Simulation summary

[r2SCAN+rVV10] VPt6Pd in P4/mmm, neutral O interstitial, 32-atom cell: D(E) averaged from about 0.4 eV below to about 0.4 eV above E_F = 0.987 states/eV per atom
[WC] Au₇Zn in #225: D(E) averaged from about 0.4 eV below to about 0.4 eV above E_F = 0.306 states/eV per atom
[HSE06 hybrid DFT] Ba2IrO4 in I4/mmm, Se substituting for O (next to 1 Ir), 1 in 20: D(E) averaged from about 0.4 eV below to about 0.4 eV above E_F = 0.265 states/eV per atom
[optB88-vdW] Pd5GaP in P4/mmm, In substituting for Ga, 1 in 4: D(E) averaged from about 0.4 eV below to about 0.4 eV above E_F = 0.195 states/eV per atom
[SOGGA] AsPd₂SnSr in #42: D(E) averaged from about 0.4 eV below to about 0.4 eV above E_F = 0.479 states/eV per atom
[BEEF-vdW] Hf4Ni7PdSn4 in P-43m: D(E) averaged from about 0.4 eV below to about 0.4 eV above E_F = 0.545 states/eV per atom, enthalpy of mixing ΔH_mix from the Fm-3m end members HfPd₂Sn and HfNi₂Sn = 11.32 meV atom⁻¹
[optPBE-vdW] Mo₅Ta₆W in #12, substitutional vanadium impurity at the Mo site (site 3 of 3), site fraction 1/10: D(E) averaged from about 0.4 eV below to about 0.4 eV above E_F = 0.813 states/eV per atom
[r2SCAN-L] HfPtZn in #189: D(E) averaged from about 0.4 eV below to about 0.4 eV above E_F = 0.586 states/eV per atom